First-principles data

Task: estimate the r2SCAN meta-GGA result for LiTaO3 (R3c) (LiNbO3 prototype, isotropic in-plane tensile strain in (11-20), out-of-plane dimension relaxed) (remark: past the first instability in r2SCAN).
Answer: tension-positive in-plane direct stress along [1-100] at the highest stress reached 11.4 GPa and in-plane normal stress component orthogonal to [1-100] at the stress maximum (positive if tensile) 22.7 GPa

Task: estimate the r2SCAN+rVV10 result for the band of the bend of OH bonded to Si (the lower in wavenumber of 2 such; one mode per cell) at the reacting site before the step O-Ru(C5H5)* + H2O + H2O → O-Ru(OH)* + CpH + H2O (earlier: RuCp2 binds at O-H and loses Cp as CpH) on hydroxylated α-cristobalite SiO2(101) (single silanols, 4.9 OH/nm²) (cell area 1.6 nm²).
Answer: weight of the assigned motion in the band 69 %

Q: What does r2SCAN+rVV10 give for a substrate-free ZrO2 film with a thickness of 2 cation layers, cut parallel to the (010) plane of the polar Pca21 crystal (polar axis ∥ c, surface O-to-F exchange (2 F per O) at a coverage of 2 exchanged O per 27 Å² on each face) (remark: not checked against measurements; it may have no barrier to the lower form; only metastable; the k-mesh can miss a band edge)?
A: The E_vac − E_CBM(bulk) averaged over both faces is 5.51 eV.

Task: estimate the r2SCAN meta-GGA result for InAlP2 (P-4m2) doped with beryllium to 3.4×10²⁰ cm⁻³ (3.12% of the aluminum sites) (long-range-ordered alloy, regularly spaced neutral dopants, constrained to the pristine r2SCAN cell, no SO coupling) (remark: the same calculation in HSE06 missed its lab check).
Answer: hole optical effective mass 0.591 m₀ and intraband plasma frequency 0.891 eV

Task: estimate the HISS result for V_Ga near the interface of Al2O3 with the (110) face of In0.5Ga0.5As (1.0 Å into the In0.5Ga0.5As from interface 1, the upper (110) face of In0.5Ga0.5As against Al2O3, at a site bonded to 3 As + 1 O, Fermi level at the VBM of In0.5Ga0.5As, against α-Ga) (remark: one site in one model; includes a wider rearrangement of the stack; not converged with the cell's size; a hybrid's energy for a metal is a doubtful reference; not checked against measurements).
Answer: formation energy of the defect with charge q = -1 2.73 eV

Task: estimate the DD-PBE0 on HSE06 geometries result for Y on Hf's site next to a vacancy of O in HfZrO4 (Pc) (polar orthorhombic phase, Hf and Zr in alternate (001) planes, charge 0, spin 1/2, on the O site with 2 Hf and 1 Zr at a mean 2.11 Å, about C1 symmetry, nucleus: Zr with 7 O at 2.04 to 2.28 Å, 3.54 Å from the atom with the most spin) (remark: the isotropic part is numerically unsure by about 3 MHz; the isotropic part lacks core polarization).
Answer: ⁹¹Zr isotropic hyperfine coupling constant -12.6 MHz

Task: estimate the PBEsol + harmonic transition-state theory on rescaled r2SCAN geometries and vibrations result for diffusion of interstitial sulfur in Ni2Al3 (P-3m1) (ground state S_Ni with the Ni atom pushed out, slow axis [001]) (remark: not checked against measurements; the lowest interstitial has a host atom off its site, which may take a high barrier to reach; in the undisturbed crystal it would dissolve less, bind to vacancies more strongly and perhaps move faster; one saddle of the network is mostly a move of host atoms, with an assumed prefactor; reaching this path from the most stable site may cost more).
Answer: log₁₀[D(100 °C)/(m² s⁻¹)] -42.6, log₁₀[D(400 °C)/(m² s⁻¹)] -26.3, log₁₀[D(800 °C)/(m² s⁻¹)] -18.8, activation energy for diffusion from the Arrhenius slope at 400 °C 2.71 eV and log10 of the diffusion pre-exponential factor D0 (m²/s) at 400 °C -6.1

Q: What does rev-vdW-DF2 on r2SCAN+rVV10 geometries give for the reaction Si-O + HCl → Si-Cl + H-O of one molecule with one Si-O bond in SiOCN (amorphous, 11 at% H, model formula Si40O40N18C10H14) (arithmetic mean across 3 typical bonds) (remark: barely checked against measurements; the glass is a bond-switching model; probably about 0.2 eV too low, to judge by coupled cluster on molecules; many such bonds gave no path; at some sites the attacked bond doesn't fully break; at some sites a higher saddle may lie on the way)?
A: The E(TS) − E(free molecule) − E(empty glass) is 1.77 eV and the Ea (from the molecule's lowest state next to the bond) is 1.86 eV.

Task: estimate the r2SCAN meta-GGA result for an O atom (bonded to 2 In and 1 Zn at 1.91 to 2.13 Å) in indium zinc oxide (amorphous, 1 In per 5 Zn) (defect-free, melt-quenched sample 5) (remark: such values missed their lab check; a learned potential made the glass).
Answer: electric quadrupole coupling constant C_Q of the O-17 nucleus 4.36 MHz and electric field gradient asymmetry parameter 0.54

Q: What does RPBE//rev-vdW-DF2 give for the reaction Si2H6* + F* → SiH3SiH2* + HF* on Si-terminated IrSi(011) (axes b < a < c) precovered with 5.1 F per nm² (surface cell area 1.57 nm²) (remark: the barrier may be too high, as the path starts above the reactants' lowest state; the saddle has no imaginary mode on a rigid slab; the clean surface's value is doubtful; DFT didn't follow the whole path)?
A: The ΔETS relative to the clean surface (gas-phase reference for both) is 2.07 eV.

Task: estimate the DFT (PBEsol) result for TaAl3 (I4/mmm) (D022 structure, under a constant hydrostatic tension of 2 GPa, in tension along [001], other stresses relaxed, stress and strain counted from the hydrostatic state) (remark: past the first instability in r2SCAN).
Answer: tensile Cauchy stress σ at a strain of 30% 28.4 GPa

Q: What does RPBE on rescaled rev-vdW-DF2 geometries give for outward diffusion of N at the ferromagnetic Co(0001) surface (weakest-bound N_ads of 5 per cell (10.5 atoms nm⁻²), starting 2.15–4.3 Å below the surface and ending in the first 2.15 Å below it, both at minimum-energy sites, coadsorbates staying on the surface) (remark: not checked against measurements)?
A: The overall electronic energy barrier (w/o ZPVE) is 1.18 eV.

Task: estimate the HSE06 on r2SCAN geometries result for Pb-substituted GaN (P63mc, Ga-site dopant fraction 2.78%, dopant concentration 1.2×10²¹ cm⁻³) (neutral dopants arranged periodically, fixed undoped r2SCAN cell, without spin-orbit interaction) (remark: not checked against measurements; the conduction band edge is ill-defined).
Answer: doping-induced shift of the lowest majority-spin CBM sublevel -1.231 eV, percentage spectral weight in the lowest-lying majority-spin level of the split conduction band bottom 40 %, majority-spin energy shift due to doping of the second-lowest-lying level of the split conduction band bottom 0.440 eV and share of spectral weight in the second-lowest sublevel of the split CBM, majority spin 60 %

Q: What does r2SCAN on HSE06 geometries give for a substitutional magnesium impurity at the boron site in h-BN (P63/mmc) (at the measured lattice, charge 0, spin 1/2, about C1 symmetry, nucleus: N with 2 B at 1.42 to 1.43 Å and 1 Mg at 1.99 Å, with the most spin)?
A: The ¹⁴N quadrupole coupling constant e²qQ/h is 2.81 MHz and the spin-up minus spin-down electron count in the atom's Voronoi cell is 0.558 electrons.

Task: estimate the rev-vdW-DF2 result for cyclo[CH(O)CHCHCHCH]* → C5H5* + O* on the Cu(111) surface (remark: this method missed its lab check).
Answer: activation barrier relative to the adsorbed reactant 0.42 eV

Q: What does r2SCAN ΔSCF on r2SCAN+rVV10 geometries give for an O atom (bonded to C, and to Si of the surface) of intact adsorbed HCOOH on clean Si0.5Ge0.5(100)-p(2×2) with buckled dimers (adsorbed at an areal density of 0.82/nm²) (remark: not checked against measurements; one random arrangement of the alloy; less sure, as electrons probably drifted into a level that the hole pulls down)?
A: The O 1s core-level shift (CLS) from the line of O bound to C in gas-phase HCOOH is -0.16 eV and the O 1s BE shift due to final-state effects, referenced to O bound to C in HCOOH vapor is -3.11 eV.